With r2SCAN, we obtain for orthorhombic Hf-Ti-Ir compound HfTiIr [Imma] a bulk modulus of 193 GPa.